- monoclinic AlCu2Pt (space group C2/m), -2% uniaxial deformation along [100]: PBE longest Al bond length in the first coordination shell 2.799 Å, ⟨ε_⊥⟩ 0.756 %
- InGaAl5As7 (space group Cm), +2% uniaxial strain along [010]: PBE longest Al bond length in the first coordination shell 2.514 Å, ⟨ε_⊥⟩ -0.487 %
- orthorhombic aluminum tantalate (AlTaO4) (space group Pbcn), +1.6% biaxial strain parallel to (010): PBEsol longest Al bond length in the first coordination shell 1.918 Å, strain perpendicular to the (010) plane -1.232 %
- orthorhombic ordered Ga0.5Al0.5P (space group Pmn21): PBEsol longest Al bond length in the first coordination shell 2.367 Å
- monoclinic AlScSi2O7 (space group C2), +0.75% biaxial strain parallel to (100): PBE longest Al bond length in the first coordination shell 2.016 Å, strain perpendicular to the (100) plane -0.624 %
- monoclinic AlGa7P3As5 (space group Pm), +1% biaxial strain parallel to (001): PBEsol longest Al bond length in the first coordination shell 2.456 Å, strain perpendicular to the (001) plane -0.462 %
- Li2NiAlO4 (space group C2/m), -3% biaxial strain in the (001) plane: PBEsol longest Al bond length in the first coordination shell 1.919 Å, strain perpendicular to the (001) plane 2.504 %
- monoclinic ordered In0.8Al0.2N (space group C2/m), +1% biaxial strain parallel to (001): PBEsol longest Al bond length in the first coordination shell 2.177 Å, strain perpendicular to the (001) plane -0.740 %
- monoclinic Al2Cu2Se3Te (space group C2), +1.6% uniaxial deformation along [100]: PBE longest Al bond length in the first coordination shell 2.627 Å, ⟨ε_⊥⟩ -0.528 %
- monoclinic AlNa3P2 (space group C2/c), -4.5% biaxial strain parallel to (001): r2SCAN longest Al bond length in the first coordination shell 2.394 Å, strain perpendicular to the (001) plane 3.389 %
- orthorhombic Al3Ag (space group Cmmm): PBEsol longest Al bond length in the first coordination shell 2.868 Å
- Mo12Pt2AgAl (space group P2/m), -1% biaxial strain in the (010) plane: PBE longest Al bond length in the first coordination shell 2.800 Å, strain perpendicular to the (010) plane 0.631 %
- monoclinic AlGaLa2O6 (space group C2/m), -1% biaxial strain parallel to (001): LDA longest Al bond length in the first coordination shell 1.881 Å, strain perpendicular to the (001) plane 0.664 %
- monoclinic AlGa7P6Sb2 (space group Pm), -3% biaxial strain parallel to (001): PBEsol longest Al bond length in the first coordination shell 2.550 Å, strain perpendicular to the (001) plane 2.329 %
- orthorhombic aluminum niobate (AlNbO4) (space group Imm2), +3% biaxial strain parallel to (001): PBE longest Al bond length in the first coordination shell 2.001 Å, strain perpendicular to the (001) plane -4.689 %
- orthorhombic AlGa2P3 (space group C222), +3% biaxial strain parallel to (010): PBE longest Al bond length in the first coordination shell 2.406 Å, strain perpendicular to the (010) plane -2.692 %